Calculations on ZrHfSe₂Te₂ in P-3m1 (+1% biaxial (0001) strain at constant perpendicular cell length) with DFT (LDA) yield a density of states within about 0.2 eV of the Fermi level of 0.248 states/eV per atom. With hybrid DFT (HSE06), we obtain for Zn₄YAl in P6/mmm a density of states within about 0.2 eV of the Fermi level of 0.255 states/eV per atom, a shear modulus (Hill average) of 35.27 GPa, a Young's modulus (Hill average) of 91.43 GPa, an elastic constant C11 of 141.4 GPa, an elastic constant C12 of 61.50 GPa and an elastic constant C13 of 36.70 GPa.